DFT results

Compound	Symmetry	Case	Theory	Remark	Result
ordered Zr₀.₅Ti₀.₅Si₂ (110)	#22	8.6 Å thick film	DFT-PBE	-	density of states within about 0.2 eV of the Fermi level 0.641 states/eV per atom
Mo₃SSe₃Te₂	-	Vac_Mo[0] defect (next to 2 S, 2 Se and 2 Te) in a sheet, periodic cell with 27 atoms	revPBE	doubtful: the k-points may have missed a band edge, or a crossing of bands	ionization energy 4.8 eV
SnSi₃SSe₇	#1	-	DFT-HSE06	-	theoretical band gap 2.9 eV
Zn₄Se₂TeS (100)	#121	8.5 Å thick film	WC	-	electron affinity 4.0 eV
Cd6SSe5	P3m1	Te substituting for Se (site 3 of 5), 1 in 15	HSE06@PBE	-	theoretical widest gap near the Fermi level 1.387 eV; theoretical gap between filled and empty levels 1.387 eV
gamma-HMnO₂	-	Cl_O defect (3-fold site), sublattice concentration 1/16	HSEsol	-	theoretical gap between filled and empty levels 0.742 eV; net spin moment of the cell 1 μB; largest spin moment on one atom 4.047 μB
Pt₂PdAu	#25	-	PW91	-	theoretical band gap 0.0 eV
HfSiGeN₄	#8	-	PBE0@PBE	-	theoretical band gap 3.7 eV